First-principles data

Ga₄In₂Te₃S₃ (Cm) | PBEsol+D3 (remark: doubtful: it includes the strain energy of another functional's geometry) | E_form -0.45 eV atom⁻¹